According to r²SCAN+rVV10, the band of the twist of CH2 bonded to C and N (the lower in wavenumber of 2 such; one mode per cell) at the reacting site after the step O-H* + SiMe3(NEt2) → O-SiMe2(NEt2)* + CH4 on amorphous SiO2 with 4.1 OH/nm² (1.5 nm² per periodic cell) (remark: such values missed their lab check in r2SCAN+rVV10; one small patch, and a learned potential made the glass; the product may have lower forms) has a wave number (harmonic) of 1331 1/cm and a harmonic wavenumber with deuterium substituted for hydrogen of 992 1/cm.